Simulation summary

wurtzite CdS (P63mc), W substituting for Cd, 1 in 18
functional: PBEsol
remark: doubtful: the moment doesn't fit the electron count, so bands are partly filled on this k-mesh
calculated largest gap near E_F: 1.279 eV
calculated energy gap between occupied and unoccupied states: 0.000 eV
experiment: undoped CdS (hexagonal, P63mc): band gap = 2.53 eV

orthorhombic SnSiGe2 (Amm2), Sb on the Si site, site fraction 1/8
functional: r2SCAN
a: 4.161 Å
unit-cell edge length b: 8.350 Å
lattice parameter c: 11.78 Å
average nearest-neighbor distance at the 4-coordinate dopant site: 2.719 Å
relative change in mean atomic volume: 2.922 %

orthorhombic Cu3Ni (Pmmn)
functional: r2SCAN+rVV10
mean atomic volume: 11 Å³/atom

tetragonal CeMg2Si2 (P4/mmm), Sr on the Ce site, dopant: Sr, 25%
functional: r2SCAN
DOS within ~0.4 eV of E_F: 0.616 states/eV per atom
near-E_F spin polarization: 47.12 %
total spin magnetic moment of the cell: 2.925 μ_B
maximum spin magnetic moment on a single atom: 0.878 μ_B